First-principles data

With GGA-PBE, we obtain for a (001)-oriented surface of FeTi₂S₂Se₂ (space group C2/m, #12) (15.7 Å thick film) (remark: doubtful) a density of electronic states g(E) within roughly 0.2 eV on either side of the Fermi level of 0.522 states/eV per atom.

Calculations on a (100)-oriented surface of SrCuNiAs₂ (space group I4̄m2, #119) (8.3 Å thick film) with GGA-PBEsol yield a density of electronic states g(E) within roughly 0.2 eV on either side of the Fermi level of 0.439 states/eV per atom.

Calculations on a (101)-oriented surface of Zr₂Ni (space group I4/mcm, #140) (6.0 Å thick film) with r²SCAN yield a density of electronic states g(E) within roughly 0.2 eV on either side of the Fermi level of 1.050 states/eV per atom.

With GGA-PBEsol, we obtain for a (100)-oriented surface of Ru₂PSb (space group Pmn2₁, #31) (6.3 Å thick film) a density of electronic states g(E) within roughly 0.2 eV on either side of the Fermi level of 0.589 states/eV per atom.

With GGA-PBE, we obtain for a (100)-oriented surface of Y₂BiO₂ (space group I4/mmm, #139) (5.8 Å thick film) (remark: doubtful) a density of electronic states g(E) within roughly 0.2 eV on either side of the Fermi level of 0.272 states/eV per atom.

Calculations on a (001)-oriented surface of FeSi-type AuBe (9.3 Å thick film) with r²SCAN (remark: doubtful) yield a density of electronic states g(E) within roughly 0.2 eV on either side of the Fermi level of 0.255 states/eV per atom.

Calculations on a (010)-oriented surface of TiNbSiGe (space group Cm, #8) (7.2 Å thick film) with GGA-PBE yield a density of electronic states g(E) within roughly 0.2 eV on either side of the Fermi level of 0.772 states/eV per atom.

Calculations on In₂AsSb (space group Cm, #8) with GGA-PBEsol yield a density of electronic states g(E) within roughly 0.2 eV on either side of the Fermi level of 0.415 states/eV per atom.

Calculations on delta-titanium dihydride (space group Fm3̄m, #225) with PW91 yield a density of electronic states g(E) within roughly 0.2 eV on either side of the Fermi level of 0.588 states/eV per atom and an average Fermi velocity of 1.886 10⁵ m/s.

With GGA-PBEsol, we obtain for a (010)-oriented surface of CoNi₂Al₃ (space group P2₁/m, #11) (6.0 Å thick film) a density of electronic states g(E) within roughly 0.2 eV on either side of the Fermi level of 0.577 states/eV per atom.

With r²SCAN, we obtain for a thin film exposing the (112̄0) face of chromium diboride (slab thickness of about 7 Å) a density of electronic states g(E) within roughly 0.2 eV on either side of the Fermi level of 0.455 states/eV per atom, a spin polarization ratio near the Fermi energy of 41.34 % and a largest atomic spin magnetic moment of 1.679 μ_B.

Calculations on a (110)-oriented surface of TiVGe₂Si₂ (space group F222, #22) (8.2 Å thick film) with GGA-PBEsol yield a density of electronic states g(E) within roughly 0.2 eV on either side of the Fermi level of 0.743 states/eV per atom.